Computed values

CsCl-type MnV was studied in DFT (PBE) (remark: without LO-TO splitting), where its highest zone-center phonon frequency equals 250 cm-1.
Within DFT (PBEsol), InGa3As3Sb [#8] (+1.5% uniaxial strain along [001]) is found to have a volume of 26 Å³/atom.
Co3NiGeSi3 [#146] was studied in SevenNet-l3i5 (machine-learned potential), where its formation energy equals -0.5 eV/atom.
cobalt monogermanide [#62] was studied in DFT (PBEsol), where its density of states within about 0.2 eV of the Fermi level equals 0.826 states/eV per atom.